Calculated properties

[MACE-MPA-0 (machine-learned potential)] HfZr3SnO10 (space group R3m): cell volume per atom = 11.3 Å^3/atom
[HSE06] Sc2C (space group #164), at 16 GPa: cell volume per atom = 15.5 Å^3/atom
[HSE03] TiWN (space group P4/nmm): lowest zone-center optical phonon frequency (negative if imaginary) = 140.0 cm-1
[optPBE-vdW] Sn4SiCGe4 (space group #1), +1% biaxial strain in the (001) plane, other dimensions held: E_strained − E_unstrained = 1.957 meV atom⁻¹, half-trace of the in-plane stress tensor (compression negative) = 1.323 GPa
[PBEsol] RuGaCl6 (space group #148), +1.5% biaxial strain in the (0001) plane: magnetic moment per atom = 0.12 Bohr magnetons per atom
[PET-OMat-S (machine-learned potential)] K2ScInO4 (space group #187), +2% biaxial strain in the (0001) plane: E_strained − E_unstrained = 8.191 meV atom⁻¹, half-trace of the in-plane stress tensor (compression negative) = 4.367 GPa
[PET-OMAD-S (machine-learned potential)] Ba2HfNbO6 (space group #225), +3% biaxial strain in the (111) plane: E_strained − E_unstrained = 22.12 meV atom⁻¹, half-trace of the in-plane stress tensor (compression negative) = 8.158 GPa
[r²SCAN] BaAg2 (space group #74), on the lattice of BaZn2: compression modulus = 55 GPa